Compound & System & Method & Remark & E$_B$(Co 2p3/2) (E$_F$ = 0, calibrated to one experimental line) [eV] \\
\hline
pristine Co(0001) & surface Co atom (bonded to H and 9 Co, and to Si of the adsorbate; 0.1 Å above the adsorbate-free surface's top heavy atom; one of 3 alike) beside the adsorbed product of the step SiH2* → SiH* + H* (earlier: SiH4 dissociates at its bond to H, then the fragment gives H to the face), coverage 1.19 per nm² & PBEsol ΔSCF on r²SCAN+rVV10 geometries & its lab check passed, but had no case like this; its calibration, in a metal, may not carry over; the product may have lower forms; about the mean of a spin-split line & 778.28 \\